BaHg2As2 (I41/amd) by G0W0 from r2SCAN (with r2SCAN's spin-orbit coupling added) → computed smallest direct gap from G0W0 with spin-orbit coupling 1.37 eV, computed E_g,dir − E_g (G0W0+SOC) 0.05 eV